{"formula": "monoclinic ZrO₂(-111) hydroxylated to 4.5 bridged OH groups/nm²", "case": "C atom (in C7H10NZr; bonded to H, 2 C and Zr; one of 5 alike) of the adsorbed product of the step O-Zr(C5H5)(NMe2)2* → O-Zr(C5H5)(NMeCH2)* + HNMe2 (earlier: ZrCp(NMe2)3 binds at O-H and loses NMe2 as HNMe2), adsorbed at an areal density of 0.75/nm²", "xc": "r2SCAN+rVV10", "remark": "the product may have lower forms", "r(C-H) [angstrom]": 1.08, "minimum C–C bond length [angstrom]": 1.41, "maximum C–C bond length [angstrom]": 1.42, "r(C-Zr) [angstrom]": 2.54, "height z (z = 0 at the top heavy atom of the adsorbate-free surface) [angstrom]": 3.2}
{"formula": "bare Co(0001)", "case": "C atom (in CH3N; bonded to 3 H and N) of the adsorbed product of the step NMe2* → NMe* + CH3* (earlier: NMe2 is adsorbed alone), coverage 1.19 per nm²", "xc": "r2SCAN+rVV10", "remark": "the product may have lower forms", "r(C-H) [angstrom]": 1.09, "r(C-N) [angstrom]": 1.45, "height z (z = 0 at the top heavy atom of the adsorbate-free surface) [angstrom]": 2.8}